First-principles data

[rev-vdW-DF2//r2SCAN+rVV10] (01-12) GaF3 at the fivefold site, reaction GaH2* + F* + SiH4(g) → GaH3* + SiH3F(g) at a top Ga atom (originally bonded to 5 F), A = 2.01 nm² per surface cell (remark: not checked against measurements; a state may be metastable): reaction energy of the ligand's uptake = 0.03 eV